Q: What does PBE0-D3(BJ)//ωB97X-D3(BJ) give for the gas-phase reaction MoCp2 + Si(NH2)(OSiH3)3 → MoH(NHSi(OSiH3)3)Cp2 (second reactant: a molecular model of an amino group on oxide; surface modeled: silicon oxynitride) (remark: not checked against measurements)?
A: The enthalpic barrier at 298 K from infinitely separated reactants along the triplet reaction path is 122.6 kJ mol⁻¹.